First-principles data

According to PBEsol, InGaAl4N6 [P3m1, trigonal] (+2.4% biaxial strain in the (11-20) plane) has a calculated band gap of 1.09 eV.
According to PBEsol, Y2AsPO8 [I-4m2, tetragonal] has a volume of 12.5 Å³ per atom.